Computed values

formula; space group; case; method; remark; result
wurtzite MgTe; -; -; r²SCAN+rVV10; -; "Ps 43.8 μC/cm²; upper limit of the energy barrier to polarisation reversal 85.2 meV per atom; potential-well depth of the polar phase (upper limit) 85.2 meV per atom; upper limit of the intrinsic coercive field 25.1 MV/cm; total-energy difference E(nonpolar reference) − E(polar) 85.2 meV per atom"
InTeS; P21/c; -; r²SCAN + SOC; The undoped crystal's own electrons and holes change the coefficient by 10 μV/K or more up to 10¹⁹ per cm³ at 300 K, up to 10²⁰ at 600 K and up to 10²⁰ at 900 K, and the second set's often at heavier doping and lower temperature too. Those values hang on the gap, and on giving electrons and holes the same relaxation time. r2SCAN usually makes a gap too narrow. HSE06 gives these bands a gap of 0.46 eV; "Seebeck coefficient α at 300 K without doping 25 μV/K; Seebeck coefficient α at 600 K without doping 33 μV/K; Seebeck coefficient α at 900 K without doping 21 μV/K"
BaGa₂As₂; P2₁/c, No. 14; -; r²SCAN and r²SCAN+rVV10; -; highest infrared-active longitudinal optical mode frequency 255 1/cm
Ba2InGaS5; Cmc21; electrons; HSE06 + SOC; -; "peak τ-scaled power factor σS²/τ at 300 K 8.8 ×10¹⁰ W/(m K² s); peak τ-scaled power factor σS²/τ at 600 K 18 ×10¹⁰ W/(m K² s); peak τ-scaled power factor σS²/τ at 900 K 28 ×10¹⁰ W/(m K² s)"
NaInCr₂O₈·2H₂O; C2/m, No. 12; free holes; r²SCAN + SOC; -; "Seebeck coefficient at 900 K and a carrier concentration of 1e+18 cm⁻³ 843 μV/K; Seebeck coefficient at 900 K and a carrier concentration of 1e+19 cm⁻³ 645 μV/K; Seebeck coefficient at 900 K and a carrier concentration of 1e+20 cm⁻³ 447 μV/K; Seebeck coefficient at 900 K and a carrier concentration of 1e+21 cm⁻³ 252 μV/K"
Ba₂Sc₂O₅; Ima2, No. 46; -; r2SCAN; -; "position of the strongest infrared absorption band 328 1/cm; IIR of the strongest band 1313 km/mol; total IR intensity 8503 km/mol; highest infrared-active longitudinal optical mode frequency 734 1/cm"
Cu₃MnSe₄; I-42m, No. 121; calculated at 300 K; r2SCAN; "metallic, and in good metals electrons carry most of the heat; the lattice part leaves out scattering by electrons, so may be too high"; "phonon thermal conductivity 3.9 W/mK; lattice thermal conductivity κl in the absence of isotopic disorder 4.0 W/mK; lattice thermal conductivity at a grain size of 100 nm 2.3 W/mK; lattice thermal diffusivity (D_lat) 2.1 mm²/s; isochoric heat capacity per unit volume 1.88 MJ/(m³ K); mode-heat-capacity-weighted average anharmonic linewidth as a percentage of frequency 3.1"
AuInS₂; P6₃/mmc, No. 194; -; r2SCAN; without LO-TO splitting; highest phonon wavenumber at q = 0 (without LO–TO splitting) 420 1/cm